Formula & Space group & Case & Functional & Remark & Result \\
\hline
Ag1 Ga1 Se1 Te1 & P4mm & keeping the NaGaSeTe lattice & PBEsol & - & DOS near E_F (about ±0.2 eV) 0.520 states/eV per atom; mean Fermi speed 5.697 10⁵ m/s \\
C4 Hf1 Mo1 Si2 & P3m1 & (0001) in-plane biaxial strain of -1% & PBE & doubtful & DOS near E_F (about ±0.2 eV) 0.260 states/eV per atom \\